Calculated properties

Calculations on the thermal ALD cycle Ru(dmbd)(CO)3 / purge / O3 / purge for Ru on Ru(10-11) (doses: 10 Pa for 2 s then 100 Pa for 10 s, with 5 s purges, dmbd: 2,3-dimethylbutadiene) with a mean-field microkinetic model on r2SCAN+rVV10//rev-vdW-DF2 (worse than guessing on published processes) (remark: this model missed its lab check; the precursor already loosens a ligand as it lands; the model has no sink for the precursor's carbon, so any that stays limits growth; saturation is unsure, as dense layers rebuild the surface; self-limited growth) yield a net Ru growth per cycle (300 °C) of 3.1 atoms/nm² and a net Ru growth per cycle (400 °C) of 3.9 atoms/nm².